Computed values

1. cubic SrZrO3 (Pm-3m): DFT-PBE E_form -3.27 eV/atom [lab value: SrZrO3 (Pnma): formation enthalpy = -3.6634 eV/atom (298 K)]
2. AlB7N8 (Pmm2): PBE+D3(BJ) E_form -1.10 eV/atom